Al-for-Ni substitution at the coincidence interface of Ta-terminated TaN(0001) (WC structure type) on Pnma NiSi(010), 1.42 nm² of interface per solute atom, surface cell ratio 5:19, relative rotation 7.4°, residual TaN strain 3.5% / -3% by DFT-r2SCAN (remark: this method missed its lab check; an idealized interface, with no sites tried inside the TaN; the host has moments that may be an artifact; the conductor would break within itself first) -> Rice-Wang change in cleavage work per impurity atom (negative when embrittling), impurity left on the NiSi side of the cleaved interface -0.58 eV, solute-induced change in the work of separation per unit area, with the solute left on the NiSi fracture surface -0.07 J/m²
antipolar orthorhombic (Pbca) ZrO2 with Mg on 6.25% of the cation sites and Ta on 12.5% of the cation sites, stress-free, one quasi-random Zr26Ta4Mg2O64 cell by r2SCAN+rVV10 -> cell volume per cation 33.10 Å3
amorphous In-Ga oxide (In:Ga = 1:5), O atom (neighbours Ga at 1.81 Å (which has 4 O), Ga at 1.84 Å (4 O), In at 2.25 Å (6 O)), defect-free, quenched sample 8, 1 eV broadening, energy scale calibrated to ZnO's measured peak by r2SCAN with half a core hole (remark: such values missed their lab check; a learned potential made the glass) -> oxygen K-edge XAS onset (0.25 Mb cross-section threshold) 532.69 eV, absorption-weighted mean photon energy ⟨E⟩ at the O K edge from 528 to 548 eV 539.14 eV, O K-edge absorption peak energy (single peak) 537.7 eV
dissociation step *CH₂CCHC → *CH₂C + *CHC on O/Ir(111) with 3.9 O atoms per nm² already on the surface, cell cross-section 1.03 nm^2 by harmonic transition-state theory on RPBE//rev-vdW-DF2 -> log10 of the forward rate coefficient in s⁻¹ at 200 °C -0.9, log10 of the forward rate coefficient in s⁻¹ at 300 °C 1.7, log10 of the forward rate coefficient in s⁻¹ at 400 °C 3.5, log10 of the reverse rate coefficient in s⁻¹ per surface site at 300 °C, for unit coverages of the reacting species 4.4
bare (111)-oriented platinum surface, ordered monolayer of the phosphonic acid C4H11O3P (R-PO(OH)2 → RPO3H* + ½ H2, R = butyl) by r2SCAN+rVV10 on rev-vdW-DF2 geometries (remark: not checked against measurements; a small difference, which magnifies errors; at one density or more, includes a rearrangement of the surface) -> ΔE_rxn per additional molecule for a coverage change from 4.28 to 5.00 nm⁻² (exothermic if negative) -1.6 eV
gas-phase dissociative electron attachment e⁻ + MnCp(C2Me2)(CO) → Mn(C2Me2)(CO)⁻ + Cp, C2Me2: 2-butyne by ωB97M-V//ωB97X-D3(BJ) (remark: not checked against measurements; a ground state's spin is unsure; spin-contaminated) -> reaction threshold energy from thermochemistry at 0 K 2.32 eV
w-ZnO with 12.5% Y and 6.25% compensating vacancies on the cation sublattice, zero stress, one Zn₃₉Y₆O₄₈ special quasirandom structure (SQS) by DFT (LDA) (remark: not checked against measurements) -> kt² 11.0 %
layered hexagonal (held flat) Al0.75Sc0.25N with As on 2.08% of the anion sites, stress-free, one quasi-random Al36Sc12N47As cell by r2SCAN+rVV10 -> mean atomic charge of Al from Bader analysis 2.51 e, mean atomic charge of Sc from Bader analysis 1.87 e, mean atomic charge of N from Bader analysis -2.36 e, mean atomic charge of As from Bader analysis -2.09 e
reaction Al(CH3CH(CH2)CH3)3* → Al(CH3CH(CH2)CH3)2* + CH3CH(CH2)CH3* on Al-terminated θ-CuAl2(001) precovered with 5.5 I per nm², cell cross-section 1.83 nm^2 by harmonic transition-state theory on RPBE//rev-vdW-DF2 (remark: the surface itself rearranges; the layer rearranges into a higher form than its reference, and a lower one may exist; the search may have missed a lower arrangement of the layer; only an estimate, as no saddle converged; may be too fast, as any rise to the separated fragments isn't counted) -> log10 of the reactive uptake coefficient at 300 °C, excluding site blocking by the layer -26.7
hafnon (hafnium orthosilicate), Al_Si-B_Si complex, charge -1, spin 1/2, about Cs symmetry, nucleus: Si with 4 O at 1.63 to 1.64 Å, 4.15 Å from the atom with the most spin by DFT-HSE06 (remark: the isotropic part lacks core polarization) -> eigenvalue of A(²⁹Si) closest to zero 0.40 MHz, ²⁹Si hyperfine parameter A_2 (principal values ordered by magnitude) 0.91 MHz, ²⁹Si HF tensor principal value A_ii (largest in magnitude) 0.97 MHz
a single Cr adatom at an A step (with a square microfacet) of Pd(111) by transition-state theory on RPBE with PBEsol's prefactor (remark: the same calculation in r2SCAN+rVV10 missed its lab check on barriers; the slab's magnetism may be an artefact) -> hopping rate per path along the step edge, at its foot, at 25 °C 160000 s⁻¹, hopping rate per path along the step edge, at its foot, at 100 °C 5.2e+06 s⁻¹, hopping rate per path along the step edge, at its foot, at 250 °C 2.7e+08 s⁻¹, hopping rate per path along the step edge, at its foot, at 400 °C 2.4e+09 s⁻¹
(111)-oriented polar orthorhombic ZrO₂ (space group Pca2_1) between short-circuited (0001)-oriented ruthenium electrodes, 6 cation planes thick, hcp Ru strained to fit the film, abrupt single-domain model, polarization counted from cubic fluorite, with 1/2 H added for each outermost cation at its top interface, polarized away from the top interface by PBEsol on r2SCAN+rVV10 geometries (remark: not checked against measurements) -> normal component of the electric field within the film (negative if directed against the polarisation) 0.9 MV/cm